Simulation summary

r2SCAN molecular dynamics run on a-SiO₂ with surface Si–CH₃ groups (4.1 nm⁻²), one impact of a neutral 15 eV Ar atom, impinging along the normal 0.1 Å from the centre of the widest gap in the top atoms, path 1.83 Å from O at depth 1.7 Å and 1.53 Å from O at depth 2.5 Å below the top, 0 K substrate (remark: not checked against measurements; one trajectory, not a mean; a learned potential made the glass) finished: Ar reflection angle (from the surface normal) = 21 degrees, scattering angle θ of reflected argon (from the direction of incidence) = 159 degrees
r2SCAN+rVV10 run on planar-constrained hexagonal h-Al₀.₇₅Sc₀.₂₅N doped with Hf on 6.25% of cation sites and charge-balanced by 2.08% cation vacancies, film constrained in plane to the (0001) net of the wurtzite phase, equibiaxial strain -3%, alloy modeled by one Al₃₂Sc₁₂Hf₃N₄₈ SQS finished: average AIM (Bader) charge of Al = 2.51 e, average AIM (Bader) charge of Sc = 1.85 e, average AIM (Bader) charge of Hf = 2.33 e, average AIM (Bader) charge of N = -2.28 e
LAK ΔSCF on r2SCAN geometries run on a-Ga₂O₃, O atom (neighbours Ga at 1.77 Å (which has 4 O), Ga at 1.78 Å (4 O); 1.89 Å from the defect) at an O vacancy (charge +2; the missing O was bonded to 3 Ga; nearest metals Ga at 2.4 Å, Ga at 2.7 Å, Ga at 2.8 Å, Ga at 3.0 Å and Ga at 3.0 Å) (remark: not checked against measurements; a learned potential made the glass; without the cell's charged background, about 0.2 eV higher per unit of positive charge) finished: O 1s BE shift vs. mean O BE of the defect-free film = -1.13 eV
r2SCAN+rVV10 run on GeSe₂ (amorphous), reaction Ge-Se + H2O → Ge-OH + H-Se of one molecule with one Ge-Se bond, representative scissile bond of 2.36 Å, attacked Ge center 4-fold coordinated by Se, departing Se 2-fold by Ge with a bond angle of 95° (remark: this method missed its lab check on reaction energies; a learned potential made the glass; other bonds change too) finished: energy of reaction from the separated gas molecule and glass, negative when energetically favored = 0.33 eV
r2SCAN+rVV10 run on amorphous organosilicate dielectric (SiCOH) averaging 0.33 methyl groups per silicon atom (simulated as Si₃₀C₁₀O₅₅H₃₀), reaction Si-O + HBr → Si-Br + H-O of one molecule with one Si-O bond, molecule alongside, prior to cleavage of one 1.65 Å bond selected for a low saddle-point energy, between the attacked Si (bonded to 3 O, 1 C) and the leaving O (bonded to 2 Si, bond angle 122°) (remark: the glass is a bond-switching model) finished: Bader charge on the attacked Si atom = 3.15 e, Bader charge q(O) of the leaving atom = -1.62 e, net Bader charge on the reacting molecule's Br = -0.19 e, Bader charge on the transferred H atom = 0.19 e
DFT-r2SCAN run on zinc at the coincidence-lattice interface of molybdenum (110) with the nitrogen-terminated (111) face of TiN, interfacial solute density of one atom per 0.98 nm², 14:13 surface cells in coincidence at 0.8°, TiN side strained by 0.2% and -2.7% (remark: this method missed its lab check; an idealized interface, with no sites tried inside the TiN; the fracture surfaces are metastable) finished: change in Griffith work of interfacial separation per solute atom (Rice-Wang, negative if embrittling), solute on the molybdenum fracture surface = -1.28 eV, change in work of separation per unit area (solute on the Mo fracture surface) = -0.21 J/m2
HSE06 ΔSCF on r2SCAN+rVV10 geometries run on hydroxyl-covered wurtzite-type ZnO(0001) bearing 5.6 bridge-bonded OH groups per square nanometer, surface Zn atom (bonded to 5 O; 1.1 Å below the adsorbate-free surface's top heavy atom) beside intact adsorbed N2H4, adsorbate coverage of 0.92 per nm² (remark: the slab has an unscreened polarization field; the slab's own field lowers the top's lines by roughly 0.2 eV against the substrate's; its calibration, in a metal, may not carry over; a bond of the surface opens) finished: Zn 2p3/2 binding energy (referenced to the vacuum level of the adsorbate-free surface, calibrated to one measured line) = 1024.24 eV
HSE06-D3(BJ)//r2SCAN+rVV10 with a ωB97M-V cluster correction run on Ge(110) surface with each topmost Ge atom bonded to one H atom, etch step (*Ge)(*GeH)2GeBr + HF(g) → (*Ge)(*GeH)GeBrF + *GeH2 (HF breaking the Ge-Ge chain bond), periodic slab with a lateral area of 1.36 nm² (remark: r2SCAN+rVV10 missed its lab check on barriers) finished: activation energy from the adsorbed state = 2.73 eV, energy of the transition state with respect to the infinitely separated reactants = 2.47 eV, reverse activation barrier = 1.41 eV
r2SCAN+rVV10 run on rock salt GaN with Mg on 8.33% of the cation sites and Ge on 8.33% of the cation sites, stress-free, one quasi-random Ga40Mg4Ge4N48 cell (remark: not checked against measurements) finished: a = 4.214 Å
transition-state theory on r2SCAN+rVV10 run on InGaZnO₄ (amorphous), one Kr atom (remark: not checked against measurements; a learned potential made the glass; uncertain by an order of magnitude or more; a real film may be far more permeable; in some cells a lower path may be missing, or the gas only turns or shifts at the saddle, or one of the path's saddles is unconfirmed, so the barrier may be too low) finished: 5-cell median of log₁₀ permeability at 25 °C in the dilute limit, with permeability in mol·m/(m²·s·Pa) = -94.6, 5-cell median of log₁₀ permeability at 200 °C in the dilute limit, with permeability in mol·m/(m²·s·Pa) = -65.0, 5-cell median of log₁₀ permeability at 400 °C in the dilute limit, with permeability in mol·m/(m²·s·Pa) = -50.0
DD-RSH-CAM run on Aurivillius-phase SrBi2Ta2O9 (space group Cmc21), interstitial Ag (remark: a lower state may be missing; less sure for a partly filled d or f shell; a charge may not be stable; this method missed its lab check) finished: (3+/2+) defect level above the top of the valence band = 1.19 eV, (3+/2+) defect level below the bottom of the conduction band = 3.25 eV, (2+/+) defect level above the top of the valence band = 1.32 eV, (2+/+) defect level below the bottom of the conduction band = 3.11 eV
DFT-r2SCAN run on cubic GaP, nearest-neighbor Cd_{Ga}–N_{P} pair, in the q = -1 charge state finished: Ga Bader charge (mean of 3 atoms, 2.5 Å from defect centre) = 0.99 e, P Bader charge (mean of 3 atoms, 3.2 Å from defect centre) = -0.81 e, P Bader charge (mean of 5 atoms, 3.9 Å from defect centre) = -0.81 e, Ga Bader charge (mean of 5 atoms, 4.1 Å from defect centre) = 0.79 e, P Bader charge (mean of 3 atoms, 4.6 Å from defect centre) = -0.81 e
HSE06 on r2SCAN+rVV10 geometries run on free-standing (010) slab of monoclinic (P21/c) ZrO₂ with 6 cation layers, 27 Å² surface cell, 2 H₂O added to each of the top and bottom faces (remark: not checked against measurements; sensitive to the arrangement of H; the k-mesh can miss a band edge) finished: ionisation energy I (mean of top and bottom faces) = 6.87 eV, depth of the conduction band minimum below the vacuum level, averaged over both faces = 1.52 eV
r2SCAN+rVV10 run on Ba,W-codoped polar orthorhombic Hf₀.₅Zr₀.₅O₂ (Pca2₁) with 6.25% Ba and 6.25% W on the cation sites, fully relaxed, one Hf₁₄Zr₁₄Ba₂W₂O₆₄ SQS, uniform shift-across (SA) switching path through Pbcm, O passing through the cation planes (remark: not checked against measurements) finished: ferroelectric switching barrier = 116.8 meV per formula unit, energy of the switched state relative to the initial state, with the dopant sites unchanged = 0.1 meV per formula unit, half the switched polarization along c = 79.1 μC/cm²
optB88-vdW//rev-vdW-DF2 run on SiH3SiH2SiH2 adsorbed on Si-terminated Mo3Si(110) precovered with 14.8 F per nm², 1.35 nm² cell (remark: the same calculation in rev-vdW-DF2 missed its lab check on clean surfaces; the surface itself rearranges; the layer rearranges into a lower form than its reference; the layer has a lower arrangement that the search missed; may include a further rebuilding of the surface) finished: formation energy referenced to gas-phase SiH₄ and H₂ = -0.34 eV
rev-vdW-DF2 run on Zr(CH3CH(CH2)CH3)Br3 adsorbed on Al-terminated D023-ZrAl3(110) (remark: this method missed its lab check) finished: E_form using solid Zr and HBr, CH₄ and H₂ gases as references = -4.11 eV